DFT results

Crystal; Symmetry; System; Functional; Remark; Result
Sn2P2Se6; P21/c; Se vacancy, site 4e at 0.1 0.19 0.94; HSE06; -; "(+2/0) CTL above the VBM 0.23 eV; (+2/0) CTL below the CBM 1.48 eV; (0/-2) CTL above the VBM 1.50 eV; (0/-2) CTL below the CBM 0.21 eV"
AgCaSb; Pnma; Sr replacing Ag (SrAg); HSE06; further charges may be stable; "(+1/0) CTL above the VBM 0.40 eV; (+1/0) CTL below the CBM 0.02 eV"